Calculated properties

CuMgBi (space group C2/m) | HSE06 | calculated band gap: 0.00 eV
LaGaSe2 (space group P21), under 4 GPa | PBEsol | lattice constant a: 3.977 Å | lattice constant b: 6.708 Å | lattice constant c: 7.063 Å | density: 6.734 g/cm³ | mean distance to the nearest neighbour: 2.694 Å | shortest distance from Ga to its first shell of neighbours: 2.479 Å
LaCoGe3 (space group I4mm) | r2SCAN | lowest optical phonon at the zone centre (negative if imaginary): 106.8 cm⁻¹
Cs3Au2Cl (space group P4/mmm) | LDA | calculated band gap: 1.57 eV
Cu2CdSnSe3Te (space group Cm), (010) biaxial strain, ε = -0.5% | r2SCAN | volume: 25.8 Å³/atom
Sn3NO4F3 (space group R3) | r2SCAN (remark: without LO-TO splitting) | highest zone-center phonon frequency: 1356 cm-1
Ti2NiAu (space group P4mm) | SCAN+rVV10 | density of states within about 0.2 eV of the Fermi level: 0.741 states/eV per atom | mean Fermi velocity: 2.923 10⁵ m/s
ScS (space group P-6m2) | r2SCAN | elastic Debye temperature: 541.8 K